DFT results

compound; system; theory; remark; C_Q (e²qQ/h) of ¹⁷O [MHz]; quadrupole asymmetry parameter η
amorphous InGaZnO4 (a-InGaZnO4); "O atom (bonded to 1 In, 1 Ga and 1 Zn; 3.55 Å from the defect) at an O vacancy holding two H (charge +2; as one H on metal and a hydroxyl; the missing O was bonded to 2 In and 1 Ga; nearest metals Ga at 1.8 Å, In at 2.1 Å, In at 3.0 Å, Ga at 3.7 Å and Ga at 3.7 Å)"; r2SCAN; "such values missed their lab check; a learned potential made the glass"; 5.78; 0.72